DFT results

Formula  Theory  Remark  Result
monolayer Bi2Se3 on Pt(111)  r2SCAN+rVV10  -  unrelaxed work of separation 1.18 J/m²; spacing 2.28 Å; work function of the contact 5.86 eV; change of vacuum level on adding the sheet -0.849 eV
Pt (100)/GeS monolayer contact  r2SCAN+rVV10  the sheet didn't stay whole  unrelaxed work of separation 3.33 J/m²; spacing 1.76 Å; work function of the contact 5.81 eV; change of vacuum level on adding the sheet -1.58 eV
Co (10-10)/MoSSe monolayer (S side down) contact  r2SCAN+rVV10  -  unrelaxed work of separation 1.38 J/m²; spacing 1.95 Å; work function of the contact 4.80 eV; change of vacuum level on adding the sheet -0.600 eV
monolayer ZrNCl on 1T-TaSe2  r2SCAN+rVV10  -  unrelaxed work of separation 0.242 J/m²; spacing 3.33 Å; work function of the contact 4.84 eV
Ti (10-11)/α-In2Se3 monolayer (tetrahedral In down) contact  r2SCAN+rVV10  the sheet didn't stay whole  unrelaxed work of separation 6.03 J/m²; spacing 1.29 Å; work function of the contact 4.01 eV; change of vacuum level on adding the sheet 1.33 eV
monolayer α-In2Se3 (octahedral In down) on Au(100)  r2SCAN+rVV10  -  unrelaxed work of separation 0.788 J/m²; spacing 2.44 Å; work function of the contact 5.17 eV; change of vacuum level on adding the sheet -1.27 eV
Al (111)/BiOCl monolayer contact  r2SCAN+rVV10  -  unrelaxed work of separation 0.266 J/m²; spacing 3.38 Å; work function of the contact 4.12 eV; change of vacuum level on adding the sheet 0.270 eV
In (001)/WSSe monolayer (Se side down) contact  r2SCAN+rVV10  -  unrelaxed work of separation 0.368 J/m²; spacing 3.37 Å; work function of the contact 4.06 eV; change of vacuum level on adding the sheet 0.775 eV
As (0001)/PbI2 monolayer contact  r2SCAN+rVV10  -  unrelaxed work of separation 0.185 J/m²; spacing 3.56 Å; work function of the contact 4.47 eV; change of vacuum level on adding the sheet -0.134 eV
monolayer PdSe2 on TaSe2  r2SCAN+rVV10  -  unrelaxed work of separation 0.303 J/m²; spacing 3.10 Å; work function of the contact 5.60 eV; change of vacuum level on adding the sheet -0.176 eV
Co (0001)/ZrSe3 monolayer contact  r2SCAN+rVV10  the sheet didn't stay whole  unrelaxed work of separation 1.89 J/m²; spacing 2.21 Å; work function of the contact 4.96 eV; change of vacuum level on adding the sheet 0.130 eV
monolayer MoTe2 on Ir(111)  r2SCAN+rVV10  -  unrelaxed work of separation 1.45 J/m²; spacing 2.51 Å; work function of the contact 5.63 eV; change of vacuum level on adding the sheet -1.24 eV
Ir (100)/antimonene monolayer contact  r2SCAN+rVV10  the sheet didn't stay whole  unrelaxed work of separation 2.28 J/m²; spacing 2.32 Å; work function of the contact 5.75 eV; change of vacuum level on adding the sheet -1.19 eV
monolayer MoSSe (S side down) on Pb(111)  r2SCAN+rVV10  -  unrelaxed work of separation 0.460 J/m²; spacing 3.20 Å; work function of the contact 3.88 eV; change of vacuum level on adding the sheet 0.0778 eV
HfN (100)/SnS2 monolayer contact  r2SCAN+rVV10  the sheet didn't stay whole  unrelaxed work of separation 3.19 J/m²; spacing 2.48 Å; work function of the contact 2.24 eV; change of vacuum level on adding the sheet 2.93 eV
TaN (110)/MoSSe monolayer (Se side down) contact  r2SCAN+rVV10  -  unrelaxed work of separation 1.30 J/m²; spacing 2.62 Å; work function of the contact 4.35 eV; change of vacuum level on adding the sheet 0.574 eV
Ti (0001)/MoSSe monolayer (S side down) contact  r2SCAN+rVV10  the sheet didn't stay whole  unrelaxed work of separation 2.92 J/m²; spacing 1.87 Å; work function of the contact 4.66 eV; change of vacuum level on adding the sheet -0.384 eV
Cu (100)/WSi2N4 monolayer contact  r2SCAN+rVV10  -  unrelaxed work of separation 0.495 J/m²; spacing 2.88 Å; work function of the contact 4.60 eV; change of vacuum level on adding the sheet -1.05 eV
monolayer arsenene on Sb(0001)  r2SCAN+rVV10  -  unrelaxed work of separation 0.248 J/m²; spacing 3.34 Å; work function of the contact 4.18 eV; change of vacuum level on adding the sheet -0.0291 eV
HfN (100)/PdSe2 monolayer contact  r2SCAN+rVV10  the sheet didn't stay whole  unrelaxed work of separation 3.94 J/m²; spacing 2.62 Å; work function of the contact 2.25 eV; change of vacuum level on adding the sheet 2.86 eV
VSe2/HfSe2 monolayer contact  r2SCAN+rVV10  -  unrelaxed work of separation 0.266 J/m²; spacing 3.41 Å; work function of the contact 5.23 eV; change of vacuum level on adding the sheet 0.00240 eV
CoSi2 (111)/ZrSe2 monolayer contact  r2SCAN+rVV10  -  unrelaxed work of separation 0.710 J/m²; spacing 2.54 Å; work function of the contact 5.20 eV; change of vacuum level on adding the sheet -0.181 eV
Zr (0001)/Bi2Se3 monolayer contact  r2SCAN+rVV10  the sheet didn't stay whole  unrelaxed work of separation 5.34 J/m²; spacing 1.96 Å; work function of the contact 4.40 eV; change of vacuum level on adding the sheet 0.580 eV
Ti3C2Cl2/α-In2Se3 monolayer (tetrahedral In down) contact  r2SCAN+rVV10  -  unrelaxed work of separation 0.233 J/m²; spacing 3.42 Å; work function of the contact 4.27 eV; change of vacuum level on adding the sheet 1.44 eV
Sc (0001)/ZrS3 monolayer contact  r2SCAN+rVV10  the sheet didn't stay whole  unrelaxed work of separation 7.09 J/m²; spacing 1.48 Å; work function of the contact 3.72 eV; change of vacuum level on adding the sheet 0.948 eV
Sn (100)/WS2 monolayer contact  r2SCAN+rVV10  -  unrelaxed work of separation 0.374 J/m²; spacing 3.39 Å; work function of the contact 4.24 eV; change of vacuum level on adding the sheet 0.225 eV
WSi2 (110)/WSi2N4 monolayer contact  r2SCAN+rVV10  -  unrelaxed work of separation 0.391 J/m²; spacing 3.51 Å; work function of the contact 4.34 eV; change of vacuum level on adding the sheet -0.457 eV
Sb (0001)/GeS monolayer contact  r2SCAN+rVV10  -  unrelaxed work of separation 0.317 J/m²; spacing 3.16 Å; work function of the contact 4.30 eV; change of vacuum level on adding the sheet 0.0653 eV
AuAl2 (111)/WSi2N4 monolayer contact  r2SCAN+rVV10  -  unrelaxed work of separation 0.316 J/m²; spacing 3.30 Å; work function of the contact 4.35 eV; change of vacuum level on adding the sheet -0.500 eV
Al (111)/Bi2Se3 monolayer contact  r2SCAN+rVV10  -  unrelaxed work of separation 0.506 J/m²; spacing 2.83 Å; work function of the contact 4.14 eV; change of vacuum level on adding the sheet 0.463 eV
RhTe2/BiOI monolayer contact  r2SCAN+rVV10  -  unrelaxed work of separation 0.239 J/m²; spacing 3.60 Å; work function of the contact 5.19 eV; change of vacuum level on adding the sheet -0.225 eV
Mo (111)/Bi2Te3 monolayer contact  r2SCAN+rVV10  the sheet didn't stay whole  unrelaxed work of separation 2.84 J/m²; spacing 1.20 Å; work function of the contact 4.06 eV; change of vacuum level on adding the sheet 0.395 eV